| Crystal | Method | Remark | Reaction enthalpy at 298 K [eV] |
|---|---|---|---|
| net reaction MoI4 → Mo + 2 I2 (solid Mo, gas-phase MoI4 and I2) | ωB97M-V with measured sublimation enthalpies | this method missed its lab check | 0.02 |